Calculated properties

crystal & functional & result \\
\hline
Sb2Te3 (0001)/cubic C (111) interface & r2SCAN+rVV10 & shortest interatomic distance across the interface 2.47 angstrom \\
Fm-3m ZrN(100) on Fm-3m CaTe(100) & r2SCAN+rVV10 & shortest interatomic distance across the interface 3.21 angstrom; interfacial dipole energy -0.596 eV \\
hexagonal NbN (10-11)/BeO (10-10) interface, fit 2 & r2SCAN+rVV10 & shortest interatomic distance across the interface 2.22 angstrom; interfacial dipole energy 0.196 eV \\
VTc (110)/ferroelectric orthorhombic HfO2 (110) interface & r2SCAN+rVV10 & shortest interatomic distance across the interface 1.82 angstrom; interfacial dipole energy 1.66 eV \\
I4/m Hf5Te4(110) on P-3m1 La2O2S(0001) & r2SCAN+rVV10 & shortest interatomic distance across the interface 2.02 angstrom; interfacial dipole energy 1.42 eV \\
β-W (110)/Ca3SnO (110) interface & r2SCAN+rVV10 & shortest interatomic distance across the interface 2.18 angstrom; interfacial dipole energy 2.72 eV \\
Ir (111)/ScN (100) interface & r2SCAN+rVV10 & shortest interatomic distance across the interface 2.19 angstrom; interfacial dipole energy 2.24 eV \\
Pm-3m Cu3Au(110) on Fm-3m CeO2(110) & r2SCAN+rVV10 & shortest interatomic distance across the interface 1.93 angstrom; interfacial dipole energy 1.05 eV \\
Pt (110)/DyCl3 (010) interface & r2SCAN+rVV10 & shortest interatomic distance across the interface 2.41 angstrom; interfacial dipole energy 1.06 eV \\
CaPtF6 (01-12)/NiFe2O4 (011) [spinel (111)] interface & r2SCAN+rVV10 & shortest interatomic distance across the interface 2.04 angstrom \\
Pm-3m LaCd(110) on Pnma CaZrO3(100) & r2SCAN+rVV10 & shortest interatomic distance across the interface 2.40 angstrom; interfacial dipole energy 0.901 eV \\
Fe3Si (111)/ZrCl2 (0001) interface & r2SCAN+rVV10 & shortest interatomic distance across the interface 2.64 angstrom; interfacial dipole energy 0.412 eV \\
Nb3B4 (001)/Ta5B6 (010) interface & r2SCAN+rVV10 & shortest interatomic distance across the interface 2.36 angstrom \\
Immm V3B4(001) on F-43m GaAs(110) & r2SCAN+rVV10 & shortest interatomic distance across the interface 2.37 angstrom; interfacial dipole energy -0.307 eV \\
CuRhO2 (11-20)/cubic C (111) interface, fit 2 & r2SCAN+rVV10 & shortest interatomic distance across the interface 1.37 angstrom \\
TaC (100)/K2SnCl6 (100) interface & r2SCAN+rVV10 & shortest interatomic distance across the interface 2.77 angstrom; interfacial dipole energy 0.0423 eV \\